r2SCAN+rVV10 predicts that HfCsS3 in C2/c has an effective mass of electrons of 1.40 m0.
r2SCAN+U gives manganese antimonate in P321 an effective mass of electrons of 0.31 m0.
r²SCAN gives Th2N2Se in P-3m1 an effective mass of electrons of 0.62 m0.
r2SCAN+rVV10 gives PuPbCsS3 in P21/m an effective mass of electrons of 9.90 m0.
r²SCAN predicts that CuMgP in Pnma has an effective mass of electrons of 0.35 m0.
r2SCAN+rVV10 gives FrCeAuS3 in Cmcm an effective mass of electrons of 35.00 m0.
r²SCAN predicts that Zr2YLaO7 in Imma has an effective mass of electrons of 0.91 m0.
r²SCAN gives Cs2PtSe2O6 in C2/m an effective mass of electrons of 1.10 m0.
r²SCAN predicts that Cr4MnMgSe8 in F-43m has an effective mass of electrons of 0.66 m0.
r²SCAN predicts that AgCdS2O8 in C2/m has an effective mass of electrons of 4.30 m0.
r²SCAN predicts that PdP3O9 in Cc has an effective mass of electrons of 6.40 m0.
r2SCAN+rVV10 gives CuAsO4 in C2/m an effective mass of electrons of 3.50 m0.
r²SCAN predicts that Sr2PtO4 in Cmce has an effective mass of electrons of 1.00 m0.
r²SCAN gives EuGeSbO6 in P312 an effective mass of electrons of 11.00 m0.
r²SCAN gives ScSrH5 in C2/c an effective mass of electrons of 1.90 m0.
r2SCAN+U+rVV10 gives SnCrIn2Br6 in P-1 an effective mass of electrons of 8.80 m0.
r²SCAN predicts that perovskite strontium hafnium sulfide in Pnma has an effective mass of electrons of 0.55 m0.
r²SCAN gives Nb3LaSr3O12 in R3 an effective mass of electrons of 2.40 m0.
r²SCAN predicts that alpha-rubidium oxalate has an effective mass of electrons of 5.10 m0.
r²SCAN predicts that BiAc2K3O6 in C2/m has an effective mass of electrons of 5.90 m0.
r²SCAN predicts that HfSm3Na3S8 in R-3m has an effective mass of electrons of 0.62 m0.
r²SCAN gives Pr3Sb5O12 in I-43m an effective mass of electrons of 4.80 m0.
r2SCAN+rVV10 gives C12H10CoKN10 in C2/c an effective mass of electrons of 24.00 m0.
r2SCAN+U gives VNbLaO6 in C2 an effective mass of electrons of 17.00 m0.